compound; case; method; strain-induced change in total energy [meV atom⁻¹]; shear stress τ [GPa]
hexagonal diamond Si; +1.5% shear strain between [1-100] and [0001]; DFT-r2SCAN; 0.755; 0.801